* K2O2 (potassium peroxide) (No. 64), temperature: 300: Boltzmann equation in PET-MAD, on a structure that the potential relaxed and DFT didn't mean lattice thermal conductivity at 300 K by the Boltzmann equation in a learned potential 3.24 W/(m K), lattice thermal conductivity in its best direction at 300 K by the Boltzmann equation in a learned potential 3.39 W/(m K), lattice thermal conductivity in its worst direction at 300 K by the Boltzmann equation in a learned potential 2.98 W/(m K), ratio of the best direction's lattice thermal conductivity to the worst's at 300 K by the Boltzmann equation in a learned potential 1.14, mean lattice thermal conductivity with one isotope of each element at 300 K by the Boltzmann equation in a learned potential 3.25 W/(m K), mean width of the phonons, as a share of their frequency, at 300 K by the Boltzmann equation in a learned potential 5.2 %
* Bi2PtTeSe4 (No. 156), temperature: 300: Boltzmann equation in PET-MAD (on a structure that the potential relaxed and DFT didn't) mean lattice thermal conductivity at 300 K by the Boltzmann equation in a learned potential 5.00 W/(m K), lattice thermal conductivity in its best direction at 300 K by the Boltzmann equation in a learned potential 7.20 W/(m K), lattice thermal conductivity in its worst direction at 300 K by the Boltzmann equation in a learned potential 0.50 W/(m K), ratio of the best direction's lattice thermal conductivity to the worst's at 300 K by the Boltzmann equation in a learned potential 14.26, mean lattice thermal conductivity with one isotope of each element at 300 K by the Boltzmann equation in a learned potential 5.10 W/(m K), mean width of the phonons, as a share of their frequency, at 300 K by the Boltzmann equation in a learned potential 2.2 %
* LiCePO (P4/nmm), temperature: 300: Boltzmann equation in PET-OMat, on a structure that the potential relaxed and DFT didn't mean lattice thermal conductivity at 300 K by the Boltzmann equation in a learned potential 7.79 W/(m K), lattice thermal conductivity in its best direction at 300 K by the Boltzmann equation in a learned potential 10.36 W/(m K), lattice thermal conductivity in its worst direction at 300 K by the Boltzmann equation in a learned potential 2.65 W/(m K), ratio of the best direction's lattice thermal conductivity to the worst's at 300 K by the Boltzmann equation in a learned potential 3.91, mean lattice thermal conductivity with one isotope of each element at 300 K by the Boltzmann equation in a learned potential 8.14 W/(m K), mean width of the phonons, as a share of their frequency, at 300 K by the Boltzmann equation in a learned potential 1.5 %
* TaON (tantalum oxynitride) (No. 29), temperature: 300: Boltzmann equation in PET-MAD, on a structure that the potential relaxed and DFT didn't mean lattice thermal conductivity at 300 K by the Boltzmann equation in a learned potential 9.54 W/(m K), lattice thermal conductivity in its best direction at 300 K by the Boltzmann equation in a learned potential 11.96 W/(m K), lattice thermal conductivity in its worst direction at 300 K by the Boltzmann equation in a learned potential 7.63 W/(m K), ratio of the best direction's lattice thermal conductivity to the worst's at 300 K by the Boltzmann equation in a learned potential 1.57, mean lattice thermal conductivity with one isotope of each element at 300 K by the Boltzmann equation in a learned potential 9.55 W/(m K), mean width of the phonons, as a share of their frequency, at 300 K by the Boltzmann equation in a learned potential 1.9 %
* ZnGaBiTe (R3m), temperature: 300, grain: 50: Boltzmann equation in PET-MAD (on a structure that the potential relaxed and DFT didn't) mean lattice thermal conductivity at 300 K by the Boltzmann equation in a learned potential 13.00 W/(m K), lattice thermal conductivity in its best direction at 300 K by the Boltzmann equation in a learned potential 13.50 W/(m K), lattice thermal conductivity in its worst direction at 300 K by the Boltzmann equation in a learned potential 12.1 W/(m K), ratio of the best direction's lattice thermal conductivity to the worst's at 300 K by the Boltzmann equation in a learned potential 1.12, mean lattice thermal conductivity with one isotope of each element at 300 K by the Boltzmann equation in a learned potential 13.30 W/(m K), mean width of the phonons, as a share of their frequency, at 300 K by the Boltzmann equation in a learned potential 0.8 %
* NaZnP (No. 194), temperature: 300: Boltzmann equation in PET-MAD, on a structure that the potential relaxed and DFT didn't mean lattice thermal conductivity at 300 K by the Boltzmann equation in a learned potential 3.31 W/(m K), lattice thermal conductivity in its best direction at 300 K by the Boltzmann equation in a learned potential 4.44 W/(m K), lattice thermal conductivity in its worst direction at 300 K by the Boltzmann equation in a learned potential 1.04 W/(m K), ratio of the best direction's lattice thermal conductivity to the worst's at 300 K by the Boltzmann equation in a learned potential 4.29, mean lattice thermal conductivity with one isotope of each element at 300 K by the Boltzmann equation in a learned potential 3.38 W/(m K), mean width of the phonons, as a share of their frequency, at 300 K by the Boltzmann equation in a learned potential 2.7 %
* SrHgS2 (Pnnm), temperature: 300: Boltzmann equation in PET-MAD (on a structure that the potential relaxed and DFT didn't) mean lattice thermal conductivity at 300 K by the Boltzmann equation in a learned potential 3.60 W/(m K), lattice thermal conductivity in its best direction at 300 K by the Boltzmann equation in a learned potential 4.20 W/(m K), lattice thermal conductivity in its worst direction at 300 K by the Boltzmann equation in a learned potential 3.20 W/(m K), ratio of the best direction's lattice thermal conductivity to the worst's at 300 K by the Boltzmann equation in a learned potential 1.32, mean lattice thermal conductivity with one isotope of each element at 300 K by the Boltzmann equation in a learned potential 3.70 W/(m K), mean width of the phonons, as a share of their frequency, at 300 K by the Boltzmann equation in a learned potential 2.4 %
* BaSb2O6 (P-31m), temperature: 300: Boltzmann equation in PET-MAD, on a structure that the potential relaxed and DFT didn't mean lattice thermal conductivity at 300 K by the Boltzmann equation in a learned potential 7.67 W/(m K), lattice thermal conductivity in its best direction at 300 K by the Boltzmann equation in a learned potential 9.54 W/(m K), lattice thermal conductivity in its worst direction at 300 K by the Boltzmann equation in a learned potential 3.93 W/(m K), ratio of the best direction's lattice thermal conductivity to the worst's at 300 K by the Boltzmann equation in a learned potential 2.42, mean lattice thermal conductivity with one isotope of each element at 300 K by the Boltzmann equation in a learned potential 7.72 W/(m K), mean width of the phonons, as a share of their frequency, at 300 K by the Boltzmann equation in a learned potential 1.0 %
* La2Lu2OsBr4 (C2/c), temperature: 300: Boltzmann equation in PET-OMat, on a structure that the potential relaxed and DFT didn't mean lattice thermal conductivity at 300 K by the Boltzmann equation in a learned potential 0.46 W/(m K), lattice thermal conductivity in its best direction at 300 K by the Boltzmann equation in a learned potential 0.82 W/(m K), lattice thermal conductivity in its worst direction at 300 K by the Boltzmann equation in a learned potential 0.28 W/(m K), ratio of the best direction's lattice thermal conductivity to the worst's at 300 K by the Boltzmann equation in a learned potential 2.94, mean lattice thermal conductivity with one isotope of each element at 300 K by the Boltzmann equation in a learned potential 0.46 W/(m K), mean width of the phonons, as a share of their frequency, at 300 K by the Boltzmann equation in a learned potential 5.2 %
* CuZn3RhO5 (P3m1), temperature: 300: Boltzmann equation in PET-MAD, on a structure that the potential relaxed and DFT didn't mean lattice thermal conductivity at 300 K by the Boltzmann equation in a learned potential 22.85 W/(m K), lattice thermal conductivity in its best direction at 300 K by the Boltzmann equation in a learned potential 27.29 W/(m K), lattice thermal conductivity in its worst direction at 300 K by the Boltzmann equation in a learned potential 13.99 W/(m K), ratio of the best direction's lattice thermal conductivity to the worst's at 300 K by the Boltzmann equation in a learned potential 1.95, mean lattice thermal conductivity with one isotope of each element at 300 K by the Boltzmann equation in a learned potential 24.70 W/(m K), mean width of the phonons, as a share of their frequency, at 300 K by the Boltzmann equation in a learned potential 0.7 %
* arsenopyrite-type RuSbTe (No. 14), temperature: 300: Boltzmann equation in PET-OMAD, on a structure that the potential relaxed and DFT didn't mean lattice thermal conductivity at 300 K by the Boltzmann equation in a learned potential 15.62 W/(m K), lattice thermal conductivity in its best direction at 300 K by the Boltzmann equation in a learned potential 16.63 W/(m K), lattice thermal conductivity in its worst direction at 300 K by the Boltzmann equation in a learned potential 14.93 W/(m K), ratio of the best direction's lattice thermal conductivity to the worst's at 300 K by the Boltzmann equation in a learned potential 1.11, mean lattice thermal conductivity with one isotope of each element at 300 K by the Boltzmann equation in a learned potential 16.33 W/(m K), mean width of the phonons, as a share of their frequency, at 300 K by the Boltzmann equation in a learned potential 0.3 %
* PdAu2O4 (No. 83), temperature: 300: Boltzmann equation in PET-MAD, on a structure that the potential relaxed and DFT didn't mean lattice thermal conductivity at 300 K by the Boltzmann equation in a learned potential 66.15 W/(m K), lattice thermal conductivity in its best direction at 300 K by the Boltzmann equation in a learned potential 145.07 W/(m K), lattice thermal conductivity in its worst direction at 300 K by the Boltzmann equation in a learned potential 26.69 W/(m K), ratio of the best direction's lattice thermal conductivity to the worst's at 300 K by the Boltzmann equation in a learned potential 5.44, mean lattice thermal conductivity with one isotope of each element at 300 K by the Boltzmann equation in a learned potential 67.97 W/(m K), mean width of the phonons, as a share of their frequency, at 300 K by the Boltzmann equation in a learned potential 0.4 %